{"formula": "EuHfO₃Cl", "sg": "C2/m", "xc": "r²SCAN", "average Bader volume per Eu atom [Å^3]": 16.1, "average Bader volume per Hf atom [Å^3]": 10.3, "average Bader volume per O atom [Å^3]": 14.9, "average Bader volume per Cl atom [Å^3]": 29.6}